First-principles data

compound	case	method	remark	shortest Re-Re distance in the cluster [angstrom]	shortest bond length to surface S [angstrom]	Bader net charge on the supported cluster (positive = electron-deficient) [e]	ms of the cluster (Hirshfeld, net) [μB]	cluster–support adhesion energy, E_adh (gas-phase cluster fixed in the adsorbed geometry as reference, positive for binding) [eV]
Re cluster with 6 atoms on a free-standing MoS₂ single layer containing V_S at one in 16 top S sites	most favorable lying-down configuration	r2SCAN+rVV10	the flat form isn't level	2.34	2.34	1.41	1.5	9.33